{"formula": "4H-SiC", "case": "germanium incorporated on the silicon sublattice complexed with sulfur incorporated on the carbon sublattice", "xc": "r²SCAN", "binding energy (positive if they attract) (Ge_Si(0) + S_C(+2) → Ge_Si–S_C(+2)) [eV]": -0.06, "binding energy (positive if they attract) (Ge_Si(0) + S_C(+1) → Ge_Si–S_C(+1)) [eV]": -0.07, "binding energy (positive if they attract) (Ge_Si(0) + S_C(0) → Ge_Si–S_C(0)) [eV]": -0.07}